Simulation summary

crystal & case & method & remark & result \\
\hline
amorphous porous organosilicate (SiCOH) with a 2:3 molar ratio of methyl groups to silicon (Si27C18O45H54 structural model) & reaction Si-CH3 + HF → Si-F + CH4 of one molecule with one Si-CH3 bond, at one 1.84 Å bond picked for a low transition state, with the attacked Si bonded to O at 1.62, O at 1.62, O at 1.63 and C at 1.84 Å, and the leaving C to H at 1.09, H at 1.10, H at 1.10 and Si at 1.84 Å at angles of 110°, 111° and 111° to the bond, before the molecule comes & r²SCAN+rVV10 & the glass is a bond-switching model & Bader charge of the attacked Si 3.15 e; Bader charge of the leaving C -0.72 e \\
oxygen interstitial defect in a-In-Ga-O, In/Ga = 1/1 & at a site where it rests at charge 0 as a peroxide ion, with O bonded to Ga at 1.93 Å, Ga at 1.94 Å, and O bonded to Ga at 1.98 Å, In at 2.15 Å, Fermi level at the conduction band minimum, against ½O2 & DD-PBE0 & a learned potential made the glass; not checked against measurements, and a related check on crystals missed; one site in one model; includes a lasting rearrangement of the glass & formation energy (charge -2) -2.22 eV \\